compound & symmetry & system & functional & remark & result \\
\hline
Cd$_2$SSe & P4/mmm & +0.8% axial strain in the [001] direction & r2SCAN+D4 & - & E$_{strained}$ − E$_{unstrained}$ 0.450 meV atom⁻¹; σ (uniaxial, tension positive) 0.836 GPa \\
Zr4TaC5 & I4/mmm & +1.6% uniaxial strain along [100] & SevenNet-0 (machine-learned potential) & - & E$_{strained}$ − E$_{unstrained}$ 3.333 meV atom⁻¹; σ (uniaxial, tension positive) 5.269 GPa \\
Li$_2$TaSbO$_6$ & R3 & +0.5% isotropic strain within the (0001) plane & LDA & - & E$_{strained}$ − E$_{unstrained}$ 0.276 meV atom⁻¹; average in-plane stress (tensile positive) 1.234 GPa \\
Zn2SSe & P3m1 & +0.5% uniaxial strain along [0001] & Stillinger-Weber (force field) & - & E$_{strained}$ − E$_{unstrained}$ 0.161 meV atom⁻¹; σ (uniaxial, tension positive) 0.469 GPa \\
Y$_6$ScAlN$_8$ & P2/m & +1.5% axial strain in the [100] direction & PET-MAD-S 1.6 (machine-learned potential) & - & E$_{strained}$ − E$_{unstrained}$ 2.069 meV atom⁻¹; σ (uniaxial, tension positive) 3.245 GPa \\
μ-Nb$_6$Co$_7$ & R$\bar{3}$m & +1% isotropic strain within the (0001) plane & PET-OMat-S (machine-learned potential) & - & E$_{strained}$ − E$_{unstrained}$ 3.046 meV atom⁻¹; average in-plane stress (tensile positive) 3.463 GPa \\
10H-ZnS & - & -3% axial strain in the [11$\bar{2}$0] direction & PET-OMat-S (machine-learned potential) & - & E$_{strained}$ − E$_{unstrained}$ 5.355 meV atom⁻¹; σ (uniaxial, tension positive) -2.879 GPa \\
Ag$_7$In$_3$ & P3m1 & -1.5% isotropic strain within the (0001) plane & LDA & doubtful & E$_{strained}$ − E$_{unstrained}$ 4.824 meV atom⁻¹ \\
1T-HfSe2 & P-3m1 & +1.2% shear strain between [11-20] and [0001] & PBE+D3(BJ) & - & E$_{strained}$ − E$_{unstrained}$ 0.144 meV atom⁻¹; shear stress τ 0.179 GPa \\
In & I$\bar{4}$3d & -2% isotropic strain within the (001) plane & GGA-PBEsol & doubtful & E$_{strained}$ − E$_{unstrained}$ 3.345 meV atom⁻¹ \\
CaMnBi2 & P4/nmm & +2.4% biaxial strain in the (100) plane & MACE-MPA-0 (machine-learned potential) & - & E$_{strained}$ − E$_{unstrained}$ 6.246 meV atom⁻¹; average in-plane stress (tensile positive) 1.422 GPa \\
hcp Al & P63/mmc & +4.5% shear strain between [1-100] and [11-20] & LDA & doubtful & E$_{strained}$ − E$_{unstrained}$ 3.007 meV atom⁻¹ \\
PtPdSi2 & Pmn21 & +3% uniaxial strain along [010] & PET-MAD-S 1.6 (machine-learned potential) & - & E$_{strained}$ − E$_{unstrained}$ 5.809 meV atom⁻¹; σ (uniaxial, tension positive) 4.115 GPa \\
ZnSnO$_3$ & P2/c & -3% isotropic strain within the (001) plane & r²SCAN & - & E$_{strained}$ − E$_{unstrained}$ 16.90 meV atom⁻¹; average in-plane stress (tensile positive) -8.355 GPa \\
Ba$_2$SnTiO$_6$ & P4/mmm & -1.6% isotropic strain within the (001) plane & PET-OMAD-S (machine-learned potential) & - & E$_{strained}$ − E$_{unstrained}$ 7.111 meV atom⁻¹; average in-plane stress (tensile positive) -5.528 GPa \\
Pd$_5$In$_3$ & Pbam & -0.5% isotropic strain within the (010) plane & PET-OMat-S (machine-learned potential) & - & E$_{strained}$ − E$_{unstrained}$ 0.495 meV atom⁻¹; average in-plane stress (tensile positive) -0.932 GPa \\
PbTiO$_3$ & R3m & +1% axial strain in the [0001] direction & MACE-MPA-0 (machine-learned potential) & - & E$_{strained}$ − E$_{unstrained}$ 0.652 meV atom⁻¹; σ (uniaxial, tension positive) 1.597 GPa \\
Ta$_2$Nb$_3$MoC$_6$ & P3m1 & -2% isotropic strain within the (11$\bar{2}$0) plane & PET-OMat-S (machine-learned potential) & - & E$_{strained}$ − E$_{unstrained}$ 15.97 meV atom⁻¹; average in-plane stress (tensile positive) -11.68 GPa \\
Sr2ZrTiO6 & P4/mcc & +1% biaxial strain in the (001) plane & PET-OMAD-S (machine-learned potential) & - & E$_{strained}$ − E$_{unstrained}$ 2.301 meV atom⁻¹; average in-plane stress (tensile positive) 2.868 GPa \\
beta′-MoO$_3$ & - & -1% isotropic strain within the (001) plane & GGA-PBEsol & - & E$_{strained}$ − E$_{unstrained}$ 0.806 meV atom⁻¹; average in-plane stress (tensile positive) -0.983 GPa \\
TaNbO$_5$ & Pmn2$_1$ & +3% axial strain in the [001] direction & GGA-PBE & - & E$_{strained}$ − E$_{unstrained}$ 7.775 meV atom⁻¹; σ (uniaxial, tension positive) 5.874 GPa \\
CaSnO3 & R-3 & +1% uniaxial strain along [0001], other dimensions held & GGA-PBEsol & - & E$_{strained}$ − E$_{unstrained}$ 0.536 meV atom⁻¹; σ (uniaxial, tension positive) 1.703 GPa \\
Pt$_4$Bi$_7$Sb & R3 & +1.6% isotropic strain within the (0001) plane & PET-OMat-S (machine-learned potential) & - & E$_{strained}$ − E$_{unstrained}$ 3.358 meV atom⁻¹; average in-plane stress (tensile positive) 1.243 GPa \\
CaMgAsI & Pmm2 & +2% isotropic strain within the (001) plane & GGA-PBEsol & - & E$_{strained}$ − E$_{unstrained}$ 2.358 meV atom⁻¹; average in-plane stress (tensile positive) 0.526 GPa \\
Hf$_3$Zr$_3$N$_4$O$_6$ & Cm & [001], [100] shear strain component = +1.5% & MACE-MPA-0 (machine-learned potential) & - & E$_{strained}$ − E$_{unstrained}$ 0.751 meV atom⁻¹; shear stress τ 1.107 GPa \\
Sn$_2$SiGe$_3$ & P3m1 & +1.5% isotropic strain within the (0001) plane & r2SCAN+rVV10 & - & E$_{strained}$ − E$_{unstrained}$ 5.322 meV atom⁻¹; average in-plane stress (tensile positive) 2.173 GPa \\
Co2NiCu2 & P3m1 & +1.5% uniaxial strain along [0001], other dimensions held & PET-OMat-S (machine-learned potential) & - & E$_{strained}$ − E$_{unstrained}$ 2.283 meV atom⁻¹; σ (uniaxial, tension positive) 4.284 GPa \\
TlBr & - & freestanding sheet, isotropic in-plane strain of +1.6% & LDA & - & E$_{strained}$ − E$_{unstrained}$ 2.414 meV atom⁻¹; mean in-plane 2D stress (positive = tensile) 0.474 N/m \\
Nb$_2$V$_2$CN$_3$ & Imm2 & [001] axis strained by +3%, remaining dimensions unchanged & PET-MAD-S 1.6 (machine-learned potential) & - & E$_{strained}$ − E$_{unstrained}$ 14.58 meV atom⁻¹; σ (uniaxial, tension positive) 15.41 GPa \\
W$_4$MoN$_5$ & P$\bar{6}$m2 & under biaxial strain of +1.6% in the (0001) plane, other dimensions fixed & PET-MAD-S 1.6 (machine-learned potential) & - & E$_{strained}$ − E$_{unstrained}$ 11.08 meV atom⁻¹; average in-plane stress (tensile positive) 10.51 GPa \\
Zr$_3$Si$_3$N$_8$ & R3 & -0.5% axial strain in the [0001] direction & MACE-MPA-0+D3(BJ) (machine-learned potential) & - & E$_{strained}$ − E$_{unstrained}$ 0.198 meV atom⁻¹; σ (uniaxial, tension positive) -1.120 GPa \\
ZrTaSi2 & P21/m & -1.6% uniaxial strain along [001] & PET-OMAD-S (machine-learned potential) & - & E$_{strained}$ − E$_{unstrained}$ 2.657 meV atom⁻¹; σ (uniaxial, tension positive) -3.060 GPa \\